Computed values

According to DFT-r2SCAN, trigonal NaGaSbH (P3m1) has an electron mass (in the ab plane) of 0.20 m_e and an electron mass (along c) of 0.44 m_e.
At the r2SCAN+rVV10 level, Rb3VTe2Se2 (Fmm2) shows a mean electron mass of 1.30 m_e.
According to r2SCAN+rVV10, triclinic C14H14N4O3 (P-1) has an electron mass (along a) of 8.2 m_e and an electron mass (at 8° from b) of 23 m_e.
At the DFT-r2SCAN level, tetragonal NbFe9Al2 (P4/mmm) shows an electrons per atom (filled shells, Nb 4d) of 4.4, a band centre from the Fermi level (filled shells, Nb 4d) of -3.23 eV, an electrons per atom (filled shells, Fe 3d) of 6.8, a band centre from the Fermi level (filled shells, Fe 3d) of -2.71 eV, an electrons per atom (filled shells, Al 3p) of 2.6 and a band centre from the Fermi level (filled shells, Al 3p) of -4.06 eV.
At the DFT-r2SCAN level, tetragonal NiPt4Zn5 (P4/mmm) shows a mean Bader basin volume (Ni) of 12.4 Å³, a mean Bader basin volume (Pt) of 18.1 Å³ and a mean Bader basin volume (Zn) of 10.3 Å³.
According to r2SCAN+SOC, AlPO4·2H2O (P21/c) has a valence spin splitting of 0.00 meV, a valence spin splitting coefficient α of 0.00 eV Å, a conduction spin splitting of 0.00 meV and a conduction spin splitting coefficient α of 0.00 eV Å.
At the DFT-r2SCAN level, monoclinic CuZn2AsO6 (C2/c) shows a volume of 10.4 Å³/atom.
According to r2SCAN shifted to the HSE06 gap, monoclinic Sn3BrF5 (P2_1/c) has a refractive index at long wavelengths of 1.98, an electronic permittivity of 3.93, a refractive index at 589 nm of 2.06, a birefringence at long wavelengths of 0.038, a birefringence at 589 nm of 0.047 and a Abbe number of 17.
According to r2SCAN+U, monoclinic TlNpSn2I8 (P2/m) has an electrons per atom (filled shells, Tl 6s) of 2.0, a band centre from the valence band top (filled shells, Tl 6s) of -4.24 eV, an electrons per atom (filled shells, Tl 6p) of 1.0, an electrons per atom (filled shells, Np 6d) of 1.8, an electrons per atom (filled shells, Np 5f) of 4.2 and a band centre from the valence band top (filled shells, Np 5f) of -0.94 eV.
At the r2SCAN+rVV10 level, tetragonal Tl2PbCl2F2 (I4/mmm) shows an electron mass (in the ab plane) of 0.94 m_e and an electron mass (along c) of 0.62 m_e.
At the r2SCAN shifted to the HSE06 gap+SOC level, AuAlAt4 (I-4) shows a refractive index at 589 nm (across c) of 2.79 and a refractive index at 589 nm (along c) of 2.78.
According to DFT-r2SCAN, Zr5Fe4Zn (P4/mmm) has an elastic constant (C11) of 217 GPa, an elastic constant (C12) of 74.5 GPa, an elastic constant (C13) of 75.6 GPa, an elastic constant (C33) of 199 GPa, an elastic constant (C44) of 33.8 GPa and an elastic constant (C66) of 43.0 GPa.
At the DFT-r2SCAN level, monoclinic CaLaPdGe2 (C2/m) shows an energy of formation of -0.86 eV/atom.
According to DFT-r2SCAN, tetragonal Sc3Bi (I4/mmm) has a reflectance (450 nm) of 42 %, a reflectance (550 nm) of 49 %, a reflectance (633 nm) of 47 % and a reflectance (650 nm) of 47 %.
According to DFT-HSE06, Rb2TbErTe4 (P2/m) (remark: 4f levels left out) has a calculated least direct gap of 1.94 eV.
According to r2SCAN+U, monoclinic FeSeO4·H2O (C2/c) has a mean Bader basin volume (Fe) of 9.8 Å³, a mean Bader basin volume (H) of 1.7 Å³, a mean Bader basin volume (Se) of 8.2 Å³ and a mean Bader basin volume (O) of 15.6 Å³.
At the r2SCAN+SOC level, tetragonal Ca3Al2O6 (tricalcium aluminate) (I4/mmm) shows a valence spin splitting of 0.00 meV, a valence spin splitting coefficient α of 0.00 eV Å, a conduction spin splitting of 0.00 meV and a conduction spin splitting coefficient α of 0.00 eV Å.
At the DFT-r2SCAN level, tetragonal NiPd4Ag (P4/mmm) shows an absorption of a small sphere in water (400 to 700 nm) of 18 μm²/μm³ and an absorption of a small sphere in water (700 to 1350 nm) of 3.5 μm²/μm³.
At the r2SCAN+rVV10 level, orthorhombic Cs2TlBr5 (Pnma) shows a mean electron mass of 0.53 m_e.
At the DFT-r2SCAN level, ScTiSb (P4/nmm) shows a log moment slope with log volume of 2.54 and a hydrostatic bulk modulus of 94.5 GPa.
At the DFT-r2SCAN level, cubic TaNi3Se4 (P-43m) shows an absorption of a small sphere in water (400 to 700 nm) of 7.8 μm²/μm³ and an absorption of a small sphere in water (700 to 1350 nm) of 11 μm²/μm³.
According to DFT-HSE06, orthorhombic SrLa3MgAlO8 (Amm2) has a calculated least direct gap of 4.26 eV and a calculated band gap with spin-orbit coupling of 4.16 eV.
According to DFT-r2SCAN, tetragonal Zr3Au5 (P4/mmm) has a net moment of 0.04 μB/atom.
According to r2SCAN+rVV10, monoclinic CsCdSbS3 (P2_1/m) has a field gradient Vzz (Sb) of -22.1 ×10²¹ V/m², a field gradient's asymmetry (Sb) of 0.05, a quadrupole coupling size (Sb) of 291 MHz and a highest NQR line (Sb) of 87.2 MHz.
According to DFT-r2SCAN, monoclinic K2Li2ThO4 (C2/m) has an energy above hull of 49 meV/atom, a cohesive energy of 4.95 eV/atom, a density of 4.68 g/cm³ and a formation energy with spin-orbit coupling of -2.488 eV/atom.
According to DFT-r2SCAN, cubic InCr2S4 (Fd-3m) has an interband ε2 (3 eV) of 3.6 and an interband ε2 (5 eV) of 7.4.
At the DFT-r2SCAN level, NbMo5 (Cmmm) shows an elastic constant (C11) of 400 GPa, an elastic constant (C12) of 151 GPa, an elastic constant (C13) of 217 GPa, an elastic constant (C22) of 463 GPa, an elastic constant (C23) of 152 GPa and an elastic constant (C33) of 399 GPa.
At the r2SCAN+rVV10 level, Rb8At3Br4 (C2/m) shows a volume of 49.1 Å³/atom.
According to r2SCAN shifted to the HSE06 gap, trigonal Ba3SrBe2O6 (P-3m1) has an onset of direct absorption at 1 per μm of 4.34 eV, a calculated onset above band gap of 0.67 eV, an onset of direct absorption at 10 per μm of 5.50 eV, a direct absorption at 589 nm of 0.00 per μm and an efficiency of an ideal solar cell 0.5 μm thick by direct absorption of 0.0 %.
At the r2SCAN+rVV10 level, monoclinic C15H12Cl4N4S4 (C2/c) shows a nearest neighbours (C–H) of 1.08 Å, a nearest neighbours (C–N) of 1.34 Å, a nearest neighbours (C–C) of 1.39 Å, a nearest neighbours (N–S) of 1.58 Å, a nearest neighbours (C–Cl) of 1.78 Å and a nearest neighbours (H–Cl) of 2.52 Å.
According to DFT-HSE06, rhombohedral HfTi4S8 (R-3m) has a sizes of the largest moments within atomic spheres (Ti) of 0.63 μB.
According to r2SCAN+rVV10, monoclinic CsRbSiOSeS (C2/m) has an electrons per atom (filled shells, O 2p) of 5.1, a band centre from the valence band top (filled shells, O 2p) of -4.21 eV, an electrons per atom (filled shells, Se 4p) of 5.0, a band centre from the valence band top (filled shells, Se 4p) of -0.90 eV, an electrons per atom (filled shells, S 3p) of 5.0 and a band centre from the valence band top (filled shells, S 3p) of -1.23 eV.